| crystal | symmetry | functional | θ_D from the mean sound velocity [K] |
|---|---|---|---|
| orthorhombic Al2AsSb | Aem2, #39 | MACE-MPA-0 (machine-learned potential) | 301.2 |